Formula & Symmetry & Case & Functional & Remark & Result \\
\hline
the aqueous oxidation of the Si-H bond of Si(GeH3)3-H (a cluster model of SiGe) by H2O2 with F⁻ & - & 3 further explicit waters, etchant at 1 mol/L, its parts already together, an alternative to the lowest path found, multistep oxidation & ωB97M-V/C-PCM//B3LYP-D4 & this method missed its lab check & Gibbs energy barrier at 25 °C (largest rise from the reactants or any minimum reached first) 126.2 kJ/mol \\
4H-SiC & - & Tc incorporated on the Si sublattice, 4H polytype, charge 0, spin 1/2, on the quasi-cubic site of Si, about C1 symmetry, nucleus: Si with 4 C at 1.87 to 1.89 Å, 3.1 Å from the atom with the most spin & DFT-HSE06 & - & net spin on the atom (in its Voronoi cell) 0.009 electrons; net s spin on the atom (in its PAW sphere) 0.002 electrons; net p spin on the atom (in its PAW sphere) 0.005 electrons \\
Si2N2O & Cmc21 & P on Si's site, net spin 1 μB at charge -2 and 0 μB at charge -3, in a metastable form at charge -2 & DD-r²SCAN & it has rearranged away from the named sites; one charge is never the lowest (negative U); such values missed their lab check & vertical emission energy if radiative (electron capture at charge -2) 0.31 eV; vertical photoionization energy (electron release from charge -3) 2.39 eV; vertical emission energy if radiative (hole capture at charge -3) 5.65 eV; vertical photoionization energy (hole release from charge -2) 7.74 eV \\
reaction Ru(cymene)(tmm)* → Ru(cyclo[C(CH(CH3)2)CHCHC(CH2)CHCH])(tmm)* + H* on Ru(0001) precovered with 5.0 O per nm² & - & 1.59 nm² cell, cymene: p-cymene, tmm: trimethylenemethane & RPBE//rev-vdW-DF2 & any barrier to entering the layer is left out & energy of the transition state relative to the gas-phase reactant 1.96 eV \\